{"compound": "SrEuS2", "space_group": "P4/mmm", "method": "r2SCAN+rVV10", "volume [Å³ per atom]": 26.2}
{"compound": "Ca2Ir2Ge", "space_group": "Immm", "method": "GGA-PBE", "calculated band gap [eV]": 0.00}